DFT results

When Mg2Ni3In2 [R3m] is calculated with r2SCAN meta-GGA, the interband ε2 (0.5 eV) is 46, the interband ε2 (0.75 eV) is 41, the interband ε2 (1 eV) is 44, the interband ε2 (1.25 eV) is 28, the interband ε2 (1.5 eV) is 19 and the interband ε2 (2 eV) is 9.4.
When Ba2InHfO6 [Fm-3m] is calculated with r2SCAN meta-GGA, the interband ε2 (3 eV) is 0.04 and the interband ε2 (5 eV) is 0.00.
We ran r2SCAN meta-GGA on Y2Mg3Ni2 [Cmmm] and found that its interband ε2 (3 eV) is 9.5 and its interband ε2 (5 eV) is 3.1.
When Ti3SnCN [P-3m1] is calculated with r2SCAN meta-GGA, the interband ε2 (0.5 eV) is 76, the interband ε2 (0.75 eV) is 55, the interband ε2 (1 eV) is 37, the interband ε2 (1.25 eV) is 36, the interband ε2 (1.5 eV) is 22 and the interband ε2 (2 eV) is 18.
We ran r2SCAN meta-GGA on BaMgAg [P-62m] and found that its interband ε2 (3 eV) is 6.1 and its interband ε2 (5 eV) is 2.8.
We ran r2SCAN meta-GGA on Ir3Zn8 [C2/m] and found that its interband ε2 (3 eV) is 10 and its interband ε2 (5 eV) is 14.
When Y8Ga3Se4S [R-3m] is calculated with r2SCAN meta-GGA, the interband ε2 (0.5 eV) is 45, the interband ε2 (0.75 eV) is 32, the interband ε2 (1 eV) is 20, the interband ε2 (1.25 eV) is 16, the interband ε2 (1.5 eV) is 12 and the interband ε2 (2 eV) is 8.8.
We ran r2SCAN meta-GGA on Ni2Pt2SnSi [P4mm] and found that its interband ε2 (3 eV) is 16 and its interband ε2 (5 eV) is 9.3.